Simulation summary

trigonal N$_{6}$H$_{24}$Sb$_{4}$S$_{3}$O$_{12}$F$_{12}$ [P3] / r2SCAN meta-GGA / enthalpy of formation -1.31 eV atom⁻¹
orthorhombic CdCs$_{2}$Ge$_{3}$Se$_{8}$ [P2$_{1}$2$_{1}$2$_{1}$] / HSE06+D3 / theoretical band gap 2.35 eV [measured: band gap = 2.49 eV (orthorhombic)]